According to rVV10, a 2D sheet of MoTe2 (molybdenum telluride) (P-6m2) (2L) (remark: doubtful) has a hole eff. mass (directional harmonic avg.) of 4.888 m₀.

According to DFT (PBEsol), LaY3O6 (lanthanum yttrium oxide) (Cm) has a hole eff. mass (directional harmonic avg.) of 1.053 m₀, a modulus of rigidity (Hill average) of 44.12 GPa, a Young's modulus E in the Hill approximation of 119.7 GPa, an E_mix (ref. La2O3 and Y2O3, both P-3m1) of 16.60 meV/atom, a Poisson's ratio (Voigt–Reuss–Hill average) of 0.356 and an aggregate compressional wave velocity VP of 5.753 km s⁻¹.